FeSb2O4 [P42/mbc] / B3LYP (remark: the highest of several in any direction) / wavenumber of the LO mode at the zone centre: 706 1/cm